Calculated properties

We ran r2SCAN+rVV10 on Sr2MgBi2 [Cmc2_1] (remark: another defect is cheaper) and found that its minimum anti-site pair energy is 1.60 eV.